r2SCAN+rVV10 run on I4/mmm In(101) on Pm-3m BaSnO3(110), fit 3 (remark: this method failed a lab check: work of separation) finished: work of separation per unit area = 1.04 J/m2